Computed values

tetragonal InB4P4Sb (space group I-4) (on the lattice of GaB4P4Sb) was studied in r²SCAN, where its calculated energy band gap equals 1.22 eV.
orthorhombic GeV3C3Sn (space group Amm2) was studied in r²SCAN, where its calculated energy band gap equals 0.00 eV.
Within HSE06, orthorhombic W2S3Te (space group Imm2) is found to have a calculated energy band gap of 0.64 eV.
pyrochlore Lu2Ge2O7 (space group Fd-3m) was studied in r2SCAN+rVV10, where its calculated energy band gap equals 4.17 eV.
Within PBEsol, tetragonal Cu2CaGeTe4 (space group I-42m) is found to have a calculated energy band gap of 0.54 eV.
In the lab, unstrained AgAlO2 (β, cristobalite type) shows a band gap of 2.83 eV. 2H-AgAlO2 (+2.25% uniaxial strain along [1-100]) was studied in PBEsol, where its calculated energy band gap equals 1.51 eV.
Within HSE06, orthorhombic YZn2Si (space group Amm2) is found to have a calculated energy band gap of 0.00 eV.
Cu2MnSiSe4 (space group I-42m) (+0.8% biaxial strain in the (001) plane) was studied in M06-SX, where its calculated energy band gap equals 2.06 eV.